First-principles data

SevenNet-0 (machine-learned potential) predicts that WMoO6 (space group Pmm2) (-3% biaxial strain in the (001) plane) has an energy relative to the unstrained cell of 33.17 meV/atom and a mean in-plane stress, positive in tension of -11.05 GPa.